Crystal; Symmetry; System; Functional; Result
(100)-oriented TiVAs surface; P4/nmm, No. 129; 8.9 Å thick film; DFT (r2SCAN); surface energy 2.09 J/m²
ordered CsCl0.75Br0.25; I4/mmm, No. 139; -; DFT-PBEsol; "shear modulus (Hill average) 6.45 GPa; Young's modulus (Hill average) 16.85 GPa; elastic constant C11 33.71 GPa; elastic constant C12 4.68 GPa; elastic constant C13 4.76 GPa"